Calculated properties

[optB88-vdW//rev-vdW-DF2] SiHF3(a) → SiHF2(a) + F(a) step on the C49-TiSi2(021) slab terminated by Si (bulk cell with a < c < b) (remark: not checked against measurements): reaction energy for separately adsorbed reactants and products = -0.32 eV
[DFT-r2SCAN] InNi2Lu2 (space group Cmmm), r2SCAN cell and atomic positions, with b > a > c: Sharvin conductance per unit area through the (111) plane = 0.676 ×10¹⁵ S/m²
[DD-RSH-CAM] zinc-blende GeSi, nickel-on-germanium substitution (Ni(Ge)) (remark: less sure for a partly filled d or f shell; a charge may not be stable; this method missed its lab check): (2−/−) charge transition level above the VBM = 0.88 eV, (2−/−) charge transition level below the CBM = 0.13 eV
[DFT-r2SCAN] hexagonal gallium nitride, hydrogen in an interstitial position adjacent to a phosphorus-on-nitrogen substitution (H(i)–P(N)), charge +1, atom: P with 4 Ga at 2.18 to 2.25 Å, part of the defect: net Bader charge on P in the ground state = -1.02 e
[HSE06 (relaxed in HSE06)] interstitial H in amorphous In-Ga-Zn oxide (In:Ga:Zn = 1:1:2), 162-atom sample no. 8 (remark: a learned potential made the glass; the activation energy is too high, to judge by measurements): migration energy for long-range transport measured from the global-minimum site, charge state +1 = 1.13 eV
[harmonic transition-state theory on rev-vdW-DF2] the reaction Ni(CH2CHCH2)* → Ni(CH2CHCH)* + H* on Al/Ni-terminated NiAl(110) (remark: this method missed its lab check on barriers): log10 of the rate constant of the forward reaction in s⁻¹ at 200 °C = 0.4, log10 of the rate constant of the forward reaction in s⁻¹ at 300 °C = 2.4, log10 of the rate constant of the forward reaction in s⁻¹ at 400 °C = 3.9, lg(k_rev/s⁻¹) at 300 °C, site-normalised, unit coverages = 6.9
[HISS] β-silicon nitride, arsenic-on-nitrogen substitution (As(N)), at the N site with 3 Si neighbors (average distance 1.73 Å), spin moment 0 μB in the +2 charge state and 1 μB in the +1 charge state (remark: one charge is never the lowest (negative U); from an extrapolated curve; such barriers missed their lab check, and real ones can be far lower): classical barrier for electron capture at charge state +2 (configuration-coordinate diagram) = 2.08 eV
[PBEsol on rescaled r²SCAN geometries] molybdenum disilicide (MoSi2) (space group I4/mmm) (remark: not checked against measurements): ballistic conductance per cross-sectional area of the bulk crystal for [010] transport at 300 K = 0.118 ×10¹⁵ S/m²
[DFT-PBEsol] cobalt (Co) (space group P63/mmc), brittle cleavage on a (0001) plane containing an interstitial hydrogen layer, hydrogen sheet concentration 6.37/nm², equivalent to 1 in every 3 primitive planar cells, neutral supercell, split at an interlayer distance of 1.98 Å: traction at a rigid opening displacement of 2.2 Å = 4.32 GPa
[ωB97M-V//ωB97X-D3(BJ)] the gas-phase dissociative electron attachment e⁻ + TaCl3(OEt) → TaCl2(OEt)⁻ + Cl (remark: not checked against measurements): thermodynamic energy threshold E_thr at 0 K = 3.50 eV
[RPBE ΔSCF on r²SCAN+rVV10 geometries] (111)-oriented CoSi2 with a bare surface ending in the atomic planes Si, Co, Si, As atom (bonded to 3 H, and to Co of the surface) of intact adsorbed AsH3, surface concentration Γ = 0.91 nm⁻² (remark: not checked against measurements): As 3d5/2 binding energy shift relative to As bonded to 3 H in gas-phase AsH3, with the work function of the adsorbate-free surface added = -1.33 eV
[PBE0-D3(BJ)//ωB97X-D3(BJ)] gaseous Mo(EtCp)(CO), name: carbonyl(ethylcyclopentadienyl)molybdenum (remark: not checked against measurements): vertical electron affinity = 0.60 eV
[ωB97M-V/C-PCM//B3LYP-D4] the aqueous cleavage of the Si-H bond of Si(SiH3)(PH2)(OH)-H (a cluster model of silicon with phosphorus) by F⁻, 3 further explicit waters, etchant at 1 mol/L, associative path (remark: this method missed its lab check; the change with temperature is unreliable; rough, as its top isn't a saddle): log10 k (Eyring, per bond, k in s⁻¹, 80 °C, 1 M etchant) = 0.2
[CCSD(T)//ωB97X-D3(BJ)] gas-phase dissociative electron attachment e⁻ + InMeCl2 → InMeCl⁻ + Cl (remark: not checked against measurements): thermodynamic energy threshold E_thr at 0 K = 1.77 eV
[optB88-vdW//rev-vdW-DF2] dinickel silicide (Ni2Si) (space group Pnma), (111) slab, outer planes as cut: Si/Si/Ni/Ni at depths of 0.0/0.2/0.8/0.9 Å, axes: 5.0 × 3.7 × 7.0 Å (remark: not checked against measurements): E_surf (at mid-range chemical potentials) = 2.10 J m⁻²
[PBE0-D3(BJ)/SMD//B3LYP-D4] wet-etch step in which aqueous OH⁻ breaks the Si-O bond of the SiO2 cluster model Si(OH)3-OSi(OH)3, plus 3 explicit H2O, etchant conc. 1 M, proceeding associatively (remark: this method missed its lab check): free energy of the pre-reaction complex with respect to the isolated reactants at 25 °C = -33.2 kJ/mol, activation free energy ΔG‡ from the isolated reactants to TS1 at 25 °C (H transfer with formation of the Si-O bond) = 16.0 kJ/mol, free energy ΔG of the reaction intermediate referenced to infinitely separated reactants (adduct, 25 °C) = -0.2 kJ/mol, ΔG_TS2 relative to the free reactants (Si-O breaking, T = 25 °C) = 19.5 kJ/mol, Gibbs free energy of the product complex relative to the separated reactants at 25 °C = -23.0 kJ/mol
[ωB97M-V//ωB97X-D3(BJ)] gaseous Ru(CO)2(PMe3), name: dicarbonyl(trimethylphosphine)ruthenium: energy change of the cation on relaxation from the neutral geometry = -0.26 eV, ΔE for anion relaxation from the neutral equilibrium structure = -0.24 eV
[HSE06//r²SCAN+rVV10] hydroxylated monoclinic ZrO2(-111), with 4.5 bridging OH per nm², after adsorbing 1.5 HF per nm², 1.33 nm² cell (remark: a rebuilt layer, which a real surface needn't reach): E_VBM − E_vac of the slab = -7.31 eV, E_CBM − E_vac of the slab = -1.82 eV
[DFT-PBEsol] fcc Rh(111) / ≈15 Å melt-quenched a-TiN / fcc Rh(111), lowest-energy of 3 small samples, listed bottom to top, close-packed rows parallel, both leads aligned (remark: the same calculation in r2SCAN missed its lab check; a learned potential made the glass; the film is partly ordered): W_sep (rigid) at the weakest rigid cut = 3.98 J m⁻², relaxed work of separation at the weakest rigid cut = 3.84 J m⁻², rigid work of separation between the lower Rh and the TiN = 5.63 J m⁻², rigid-cut work of separation, TiN/upper Rh = 5.08 J m⁻²
[DFT-PBEsol] bixbyite indium oxide, fluorine diffusing interstitially, path: the lowest for long-range travel, charge -1 (remark: not checked against measurements): minimum eigenvalue of ΔPij = Pij(saddle) − ⟨Pij(ground state)⟩, averaged over orientations, P being the elastic dipole tensor (positive for expansion) = -2.8 eV, ΔP2 (ΔP1 ≤ ΔP2 ≤ ΔP3), principal values of the saddle-point elastic dipole minus the orientation-averaged ground-state dipole, positive = expansive = 1.0 eV, maximum eigenvalue of the elastic dipole difference P_saddle − ⟨Pgs⟩, with ⟨ ⟩ the average over orientations (positive = expansive) = 6.4 eV
[transition-state theory on RPBE with r²SCAN+rVV10's prefactor] a single Al adatom on Cu(100) (remark: the same calculation in r2SCAN+rVV10 missed its lab check on barriers; the prefactor is assumed, and may be tenfold off): exchange rate per path with a surface atom at 25 °C = 1100 s⁻¹, exchange rate per path with a surface atom at 100 °C = 100000 s⁻¹, exchange rate per path with a surface atom at 250 °C = 1.7e+07 s⁻¹, exchange rate per path with a surface atom at 400 °C = 3e+08 s⁻¹
[DFT-r2SCAN] interstitial H in amorphous In-Ga-Zn-O with an In:Ga:Zn atomic ratio of 4:1:1 (remark: a learned potential made the glass; not checked against measurements; in r2SCAN it would probably ionise first at some sites): lowest single-hop barrier, standard deviation over sites (q = -1, H moves among the metals) = 0.36 eV
[r²SCAN-D4//ωB97X-D3(BJ)] the gas-phase dissociative electron attachment e⁻ + CuCl(PF3) → CuCl + PF3⁻ (remark: not checked against measurements): thermodynamic energy threshold E_thr at 0 K = 2.15 eV
[PBE0-D3(BJ)//ωB97X-D3(BJ)] MgH⁻ formation by dissociative electron capture in gaseous MgH(vinyl) with loss of a C2H3 radical (remark: not checked against measurements): thermodynamic energy threshold E_thr at 0 K = 2.10 eV
[LAK] ZnPdY (space group Pnma), r2SCAN-optimized geometry with lattice parameters b < a < c: a-axis ρ₀λ figure of merit in the constant-mean-free-path approximation = 16.0 ×10⁻¹⁶ Ω m², ρ₀λ product along b (constant mean free path approximation) = 10.1 ×10⁻¹⁶ Ω m², product of bulk resistivity and electron mean free path for current along c, with constant mean free path = 42.6 ×10⁻¹⁶ Ω m², ratio λ/⟨σ⟩ of mean free path to direction-averaged conductivity (constant λ) = 16.2 ×10⁻¹⁶ Ω m²
[r²SCAN+rVV10] isolated slab with 6 metal-atom layers built from bulk P21/c HfO2 in the (-111) orientation, no surface passivation, Al incorporated mid-film on Hf sites, 2 per 44 Å² cell along with 1 oxygen vacancy (remark: not checked against measurements): E_sol(Al) w.r.t. α-Al₂O₃ and monoclinic HfO2 = 1.618 eV per Al, absolute value of the change in the vacuum potential jump on dopant incorporation = 0.06 eV
[r²SCAN+rVV10] HCl/hydroxylated β-Ga2O3(010) (HCl coverage 4.4 nm⁻², initial terminal OH 5.8 nm⁻², initial bridging OH 5.8 nm⁻²), surface unit cell of 1.37 nm²: total number of ruptured back bonds in the cell = 0.0
[r²SCAN+rVV10] TiCl4 adsorbed on the clean W(110) surface, molecularly adsorbed at 0.88 per nm² (remark: this method missed its lab check; at best metastable, as a reacted form is lower in r2SCAN+rVV10): ΔE_ads (negative means binding) = -3.78 eV
[DFT-PBEsol] rock salt Al0.75Sc0.25N with Ga on 8.33% of the cation sites, stress-free, one quasi-random Al32Sc12Ga4N48 cell (remark: the same calculation in r2SCAN+rVV10 missed its lab check): E − Ewz = 123.4 meV per formula unit
[DFT-r2SCAN] one H substituting for O in amorphous In-Ga-Zn oxide (In:Ga:Zn = 5:1:6), H bound to Zn/In at 1.71/1.83 Å, q = -1, no O closer to H than the one at 2.51 Å (remark: a learned potential made the glass; this method's wavenumbers just missed their lab check): frequency of the highest harmonic H mode = 1510 cm⁻¹, net atomic charge of H from Bader analysis = -0.45 e
[ωB97M-V//r²SCAN+rVV10] SiMe4 adsorbed on hydroxylated α-Al2O3(0001), with 15.3 bridging OH per nm², molecularly adsorbed at 0.73 per nm² (remark: not checked against measurements): ΔE_ads (negative means binding) = -0.47 eV
[DFT-r2SCAN] amorphous In_1Ga_1Zn_4O_x (remark: a learned potential made the glass; this method's gaps are too narrow, to judge by measurements; larger cells give narrower gaps): calculated Eg with tail states = 1.21 eV